compound, system, functional, remark, result
"hydrogenated amorphous carbon (a-C:H, 36 at.% H, C96H54 cell)", "one HCl molecule, at the diffusion bottleneck of one model cell, within a ring of 25 carbon atoms, centred 1.47 Å from the nearest atom of the undistorted glass, with a closest contact of 1.94 Å between H and H", PBE0-D3(BJ) on r2SCAN+rVV10 geometries, "not checked against measurements; the glass is a bond-switching model; for the intact gas, which may also react with the glass", "permeation activation energy E_P (maximum along the most favorable pathway through the glass, measured from the free gas) 2.15 eV; E_a for diffusion (highest transition state on the easiest route through the glass vs. the most stable site) 1.98 eV"
SiO2 (amorphous), "one He atom, at one cell's limiting aperture, a ring window of 6 Si and 6 O atoms, centered 2.31 Å from the closest atom of the undeformed glass, nearest contact He–O 2.47 Å", r2SCAN+rVV10, not checked against measurements; a learned potential made the glass, "permeation activation energy E_P (maximum along the most favorable pathway through the glass, measured from the free gas) 0.14 eV; E_a for diffusion (highest transition state on the easiest route through the glass vs. the most stable site) 0.19 eV; zero-point energy correction to the permeation barrier 0.04 eV"
Si4O5N2 (amorphous), "one Xe atom, at the bottleneck of one simulation cell, within a ring of 9 Si, 2 N and 7 O, centered 1.84 Å from the nearest atom of the unperturbed glass, shortest contact Xe···O 2.61 Å", r2SCAN+rVV10, not checked against measurements; a learned potential made the glass, "permeation activation energy E_P (maximum along the most favorable pathway through the glass, measured from the free gas) 4.99 eV; E_a for diffusion (highest transition state on the easiest route through the glass vs. the most stable site) 4.73 eV; zero-point energy correction to the permeation barrier 0.02 eV"
OSG network (SiCOH) of composition Si27C18O45H54 with 1.5 silicon atoms per CH3 group, "one Xe atom, at the bottleneck of one simulation cell, centered 2.39 Å from the nearest atom of the unperturbed glass, shortest guest–host contact Xe···H 2.91 Å", PBE0-D3(BJ) on r2SCAN+rVV10 geometries, not checked against measurements; the glass is a bond-switching model, "permeation activation energy E_P (maximum along the most favorable pathway through the glass, measured from the free gas) 0.39 eV; E_a for diffusion (highest transition state on the easiest route through the glass vs. the most stable site) 0.64 eV"